At the rev-vdW-DF2 level, the conversion of adsorbed Al(C2H5)3Br and adsorbed TaBr4 into adsorbed Al(C2H5)2Br and adsorbed Ta(C2H5)Br4 on Al-terminated Al3Ta(110) (remark: the barrier may be too low, as DFT didn't follow the whole path) shows a length of the breaking Al-C bond in the transition state of 2.64 Å, a C···Ta distance in the TS geometry (bond making) of 2.79 Å, a ν‡ (magnitude of the imaginary frequency, fixed slab) of 64 1/cm, a net charge on the adsorbate at the saddle point (Bader partitioning) of -2.56 e and a change in forward activation energy on including zero-point energy of 0.01 eV.
At the r²SCAN+rVV10 level, the reaction AsH3(g) + CH3* → AsH2* + CH4(g) (exchange with a surface group; the molecule's H atom bonds to the surface group's C atom, and the rest of the molecule stays on the surface) at a surface Ga atom on otherwise clean GaAs(001)-c(4×4)α (a neighbouring As bears H, the dimer is the middle one of its block, 1.28 nm² cell) (remark: not checked against measurements) shows an activation energy from the adsorbed state of 1.37 eV, a ΔE_TS with reactants at infinite separation as reference of 0.83 eV and a reverse activation barrier measured from the adsorbed final state of 1.04 eV.
At the transition-state theory on optB88-vdW//r²SCAN+rVV10 level, the reaction HfCp(NMe2)3 → C11H22HfN3* + H* (by C-H scission; HfCp(NMe2)3 = (cyclopentadienyl)tris(dimethylamido)hafnium) at a full inhibitor layer of trichloro(propyl)silane (bound by Si(nPr)Cl3 → SiC3H7Cl* + 2 Cl*; 1.3 per nm²) on bare Ru(0001) (1.57 nm² cell, gas at 10 Pa) (remark: not checked against measurements; the inhibitors move aside, over an unknown barrier; with estimated vibrations) shows an E_a(from adsorbed state, 250 °C) in the Arrhenius rate law of 1.15 eV, a base-10 logarithm of the unimolecular rate constant from the adsorbed state in s⁻¹ at 250 °C of 2.0, a log10(k_−1/s⁻¹) for the reverse step at 250 °C of 8.0 and a lg of the reactive collision probability at the surface at 250 °C of 0.0.
According to transition-state theory on HSE06-D3(BJ)//r²SCAN+rVV10, tetrakis(dimethylamido)molybdenum adsorbed on amorphous TiO2 with 4.1 OH per nm² (1.46 nm² cell, gas at 10 Pa) (remark: not checked against measurements; an electron probably moves on adsorption; one patch of a glass that a learned potential made) has a common logarithm of the fraction of sites occupied by the intact molecule at equilibrium at 250 °C, disregarding reactions of 0.0.
At the r²SCAN+rVV10 level, the reaction [C3H7O]* + HfCl4 → Cl* + [C3H7O]HfCl3 at a full inhibitor layer of isopropanol (bound by iPrOH → C3H7O* + ½ H2; 4.0 per nm²) on bare W(110) (1.48 nm² cell) (remark: not checked against measurements; the separated products may be too high) shows an energy of the separated products relative to the separated reactants of -0.31 eV.
According to transition-state theory on optB88-vdW//r²SCAN+rVV10, the reaction C3H4F3S* → C3H3F3 + S* + H* at a full inhibitor layer of CF3C2H4SH (bound by CF3C2H4SH + NH2* → C3H4SF3* + NH3; 3.4 per nm²) on a-Si3N4 with 4.3 NH2/nm² and 4.3 NH/nm² (1.16 nm² supercell) (remark: r2SCAN+rVV10 missed its lab check on layers' densities and losses; its edge-sharing tetrahedra may be unusually reactive; one patch of a glass that a learned potential made; the loss may only thin the layer; the slab has a lower form) has a log10 of the net turnover frequency in s⁻¹ at 150 °C, neglecting competing reactions of -7.9, a log10 of the net turnover frequency in s⁻¹ at 250 °C, neglecting competing reactions of -3.9, a log10 of the net turnover frequency in s⁻¹ at 350 °C, neglecting competing reactions of -1.2 and a log10 of the net turnover frequency in s⁻¹ at 450 °C, neglecting competing reactions of 0.8.
According to PBE0-D3(BJ)//ωB97X-D3(BJ), the gas-phase dissociative electron attachment e⁻ + Ir(O)H2 → IrH2⁻ + O (remark: not checked against measurements; a ground state's spin is unsure) has a thermochemical reaction threshold ΔE(0 K) of 3.65 eV.
At the DFT-r2SCAN level, P21/c HfO2 (epitaxially strained to the (101) plane of the polar phase at +1% biaxial strain, in its own lowest-energy orientation) (remark: not checked against measurements; the monoclinic phase is strongly distorted) shows a relative energy with respect to the ferroelectric Pca2_1 film of 42.7 meV per formula unit.
According to DFT (LDA), P6_3mc ZnO ((0001) epitaxial film, -1% biaxial strain, polarization reversal of 48 formula units along the lowest path found without constraints) (remark: not checked against measurements) has a ferroelectric switching energy barrier of 74.6 meV per formula unit.
At the scalar-relativistic CCSD(T) level, an isolated neutral Nb–Re atom pair (collision: head-on, energy: CM frame, electronic state: lowest found) (remark: not checked against measurements; lacks spin-orbit coupling, which matters here) shows a classical turning point at 1 eV of 1.627 Å.
According to PBE0-D3(BJ), the gas-phase reaction Ru(iPr-amd)2(CO)2 → Ru(iPr-amd)2(CO) + CO (iPr-amd: N,N'-diisopropylacetamidinato) has a R(Ru-C_LG) in the reactant, LG = leaving group of 1.853 Å, an overall Wiberg-Mayer bond order between the leaving ligand and the rest of the complex of 1.09, a relaxed force constant of the breaking bond of 330 N/m, a Bader fragment charge of the leaving ligand before dissociation of -0.19 e and a vertical bond dissociation energy, electronic energy only of 251 kJ/mol.
According to r²SCAN+rVV10//rev-vdW-DF2, the reaction SiH2I* → SiH2* + I* on Si-terminated NbSi2(10-12) (remark: the same calculation in rev-vdW-DF2 missed its lab check; a bond is so stretched that an adsorbate may be little more than its pieces; the saddle has no imaginary mode on a rigid slab; the top lies below the separated reactants or products) has an E_TS − E_IS, with the adsorbed reactant as initial state of -0.01 eV.